Calculated properties

1. CuVO4 (Imma), Cu and V on each other's sites, charge: 0: r2SCAN+rVV10 site-exchange energy for two neighboring atoms 0.64 eV